Calculated properties

Ni3GaTe2 (P63/mmc) was studied in DFT (r2SCAN), where its bulk modulus equals 45 GPa.
Within r2SCAN+rVV10, PbGe2O6 (#162) is found to have a bulk modulus of 196 GPa.
Within DFT (r2SCAN), Os2Si3 (#60) is found to have a bulk modulus of 242 GPa.
Ag4Pd4Au2Po4Te7 (R-3m) was studied in r2SCAN+rVV10, where its bulk modulus equals 78 GPa.
Within DFT (r2SCAN), Rb2Pt2Ge (#71) is found to have a bulk modulus of 47 GPa.
Within DFT (r2SCAN), Y2InN (#63) is found to have a bulk modulus of 92 GPa.
VReB2 (#38) was studied in DFT (r2SCAN), where its bulk modulus equals 340 GPa.
CsCl-type LaMg was studied in DFT (r2SCAN), where its bulk modulus equals 35 GPa.
Within DFT (r2SCAN), LiScTi2O6 (R3) is found to have a bulk modulus of 152 GPa.
orthorhombic SiAs2 (#55) (spin polarisation off) was studied in r2SCAN+rVV10, where its bulk modulus equals 25 GPa.
Mg3Ta3W2Au4 (P4mm) was studied in DFT (r2SCAN), where its bulk modulus equals 142 GPa.
Within r2SCAN+rVV10, AgMg2AlSe4 (#121) is found to have a bulk modulus of 55 GPa.
Na5Ge2Se5 (P-1) was studied in r2SCAN+rVV10, where its bulk modulus equals 28 GPa.
Within DFT-PBEsol, Y2Sc4SiS5 (#12) is found to have a bulk modulus of 99 GPa.
chalcopyrite CuAlTe2 was studied in r2SCAN+rVV10, where its bulk modulus equals 59 GPa.
Within r2SCAN+rVV10, PbSe4 (#4) is found to have a bulk modulus of 22 GPa.